Crystal, Space group, Method, Remark, Magnetization M [μB per atom]
CoTi2H8, "I4/mmm, tetragonal", DFT (r2SCAN), -, 0.0
BeOs2V4Ge, "Pm, monoclinic", DFT (r2SCAN), -, 0.0
K2BaSiO4, I4/mcm, DFT (r2SCAN), -, 0.0
CoSr3O4Cl, "P4mm, tetragonal", r²SCAN+U, -, 0.0
La2FeVO6, P-1, r²SCAN+U, the magnetic order is undecided, 0.0
manganese(IV) selenite, "P21/c, monoclinic", r²SCAN+U, -, 0.3
Na2CaO2, Pbcn, DFT (r2SCAN), -, 0.0
CsMg(N3)3, R-3, DFT (r2SCAN), -, 0.0
BiLaO2Te, "Cmcm, orthorhombic", DFT-PBE, -, 0.0
LiNiSn, P4/nmm, DFT (r2SCAN), -, 0.0
V2CrAl2O11, "P1, triclinic", DFT (r2SCAN), -, 0.0
bismuth tellurium iodide, "R3m, rhombohedral", r²SCAN+rVV10, -, 0.0